DFT results

Crystal, Space group, Functional, Remark, Result
tetragonal Cd₂MgCaTe₄, I-4, r²SCAN, -, shear modulus G 9.2 GPa; Young's modulus of elasticity 25.4 GPa
monoclinic Al₂₃Ge₆RuO₄₈, Pm, r²SCAN, -, density 4.10 g/cm3; energy relative to the most stable decomposition products 59 meV atom⁻¹; cohesion energy 6.03 eV per atom
NiGa2O4, P4122, r²SCAN, the magnetic order is undecided, maximum local magnetic moment 1.64 μ_B; saturation magnetization 0.33 T; FM stabilisation energy against the most favourable competing order -3 meV per magnetic atom
triclinic Sn₅In₃₆CuNi₁₇Na, P1, r²SCAN, -, E_f -0.16 eV per atom